Simulation summary

Within r²SCAN+rVV10, thulium disulfide (TmS2) (space group P4/nmm, no. 129) is found to have a reflectivity difference ΔR between polarisations at λ = 1064 nm of 72 points.

Within r²SCAN+rVV10, Ca2Li2N (space group R-3m, no. 166) is found to have a reflectivity difference ΔR between polarisations at λ = 1064 nm of 36 points.